Neutral Cu_S in lautite (CuAsS) (space group Pnma) (24-atom host supercell, chemical potentials taken from the elemental phases) was studied in DFT-PBEsol, where its formation energy E_f equals 2.69 eV.